Calculated properties

PBEsol gives Ca2S4Th [Cmmm] (uniaxially strained by -4.5% along [001], zero transverse strain) a static dielectric constant ε0 of 11.7.
MACE-MPA-0 (machine-learned potential) predicts that CuLa2Si [Fm-3m] (remark: without LO-TO splitting) has a maximum zone-center phonon frequency (no LO-TO splitting) of 180 cm⁻¹.
MACE-MPA-0 (machine-learned potential) predicts that InNiTiZn [F-43m] has a bulk modulus B of 120 GPa.
HSE06 gives Ba2CaSnTe4 [P2/m] a calculated direct gap Eg,dir of 2.355 eV.
LDA gives GaSi2Y2 [C2/m] a density of states within about 0.4 eV of the Fermi energy of 0.472 states/eV per atom.
PBEsol gives CdO [Pm-3n] a lowest Γ-point phonon frequency excluding acoustic modes (imaginary reported as negative) of 46.74 cm⁻¹, a lattice thermal conductivity (κxx + κyy + κzz)/3 at room temperature of 5.167 W/mK and an isotopically pure lattice thermal conductivity κ_pure at room temperature, averaged over x, y and z of 5.251 W/mK.
PET-OMat-S (machine-learned potential) gives VW [Fd-3m] (+1.5% biaxial strain in the (111) plane, other dimensions held) a lowest Γ-point phonon frequency excluding acoustic modes (imaginary reported as negative) of 168.2 cm⁻¹.
PET-OMat-S (machine-learned potential) gives VZrCN [R3m] (remark: without LO-TO splitting) a maximum zone-center phonon frequency (no LO-TO splitting) of 625 cm⁻¹.